First-principles data

With DFT-PBEsol, we obtain for a (001)-cut slab of MnO (thickness ≈ 11 Å, Cu substituted for the outermost Mn) a density of states within about 0.2 eV of the Fermi level of 0.395 states/eV per atom, a spin polarisation near the Fermi level of 49.27 % and a largest spin moment on one atom of 4.254 μB.
With DFT (r2SCAN), we obtain for the (110) surface of NbW2CrP2 in #99 (9.0 Å thick) (remark: doubtful) a density of states within about 0.2 eV of the Fermi level of 0.565 states/eV per atom.
Calculations on the (111) surface of YB6 in #221 (7.1 Å thick) with DFT (r2SCAN) (remark: doubtful) yield a density of states within about 0.2 eV of the Fermi level of 0.080 states/eV per atom.
Calculations on the (10-10) surface of alpha-Ti in P63/mmc (12.7 Å film) with DFT-PBE yield a density of states within about 0.2 eV of the Fermi level of 1.568 states/eV per atom.